{"compound": "a-HfO2 (6.7 OH/nm²)", "system": "inhibitor layer of methanethiol (bound by MeSH + OH* → CH3S* + H2O), in-plane cell area 1.19 nm², areal density of 0.8 molecules/nm²", "method": "r²SCAN+rVV10", "remark": "one patch of a glass that a learned potential made", "⟨d(S–Hf)⟩ for bonds to the surface [angstrom]": 2.68, "mean Bader charge of the largest adsorbed fragment of a molecule [e]": -0.61, "difference in cell dipole moment, inhibited minus uninhibited surface (positive if its positive end points outward) [e Å]": -0.10}